Calculated properties

* mullite-type Bi2Fe4O9, sulfur substituting for oxygen (S_{O}) (site 3 of 4), 1 in 18: r²SCAN+rVV10 (remark: not the ground state; doubtful: it includes the strain energy of another functional's geometry) substitution energy 2.4 eV
* Zr2Ni2Au [P4/mbm, No. 127]: r²SCAN N(E) within ~0.2 eV of EF 0.594 states/eV per atom